DFT results

crystal	space group	case	theory	remark	result
TiZr3SeTe7	Pm	-	rVV10	-	B0 31 GPa
CuPS4	P-1	-	DFT-LDA	-	computed energy band gap 0.74 eV
BeS	P-3m1	-	PET-MAD-S 1.6+D3(BJ) (machine-learned potential)	-	lattice thermal conductivity at 300 K, averaged over x, y and z 58.30 W/(m K); κL perpendicular to c at 300 K 86.23 W/(m K); c-axis lattice thermal conductivity at 300 K 2.435 W/(m K); isotropic average of the lattice thermal conductivity tensor at 300 K in the absence of isotopic disorder 59.84 W/(m K)
omega-phase titanium	-	-1.2% [1-100] uniaxial strain	r2SCAN meta-GGA	-	mean magnitude of the group velocity on the Fermi surface 2.282 10⁵ m/s; E_strain 1.419 meV per atom; uniaxial stress (tension positive) -2.144 GPa
Ga2Al3PSb4	R3m	+3% shear strain between [0001] and [11-20]	r²SCAN+D4	-	computed energy band gap 0.42 eV
ordered ZnS0.25Te0.75	R3m	-	DD-PBE0+SOC	-	computed energy band gap 1.01 eV
CaMg3H4N4	P2	-	HSE06 hybrid DFT	doubtful: the cell and its end members may not have kept one structure	energy of mixing ΔE_mix (reference states: MgHN and CaHN, both in space group Ama2) 53.04 meV per atom
MgAgPdAu	Pmmm	-	DFT (PBEsol)	-	formation energy from the elements -0.46 eV/atom
VNi2Ag	P4/mmm	using the VPd2Ag cell parameters	PET-OMat-S (machine-learned potential)	-	lowest ω_opt(Γ) (< 0 if imaginary) 52.80 cm⁻¹
MgCu2SiS2TeSe	P1	-	DFT (PBEsol)	-	formation energy from the elements -0.54 eV/atom
InB4N5	Imm2	-	DFT (PBEsol)	-	harmonic mean of the directional hole effective masses 1.011 m₀; Voigt–Reuss–Hill shear modulus 215.6 GPa; VRH Young's modulus 522.5 GPa; polycrystalline Poisson's ratio ν (Hill average) 0.212; polycrystalline longitudinal sound velocity 10.66 km/s
Pb2MgSn3Se6	C2/m	-	DFT (PBEsol)	doubtful	harmonic mean of the directional hole effective masses 0.207 m₀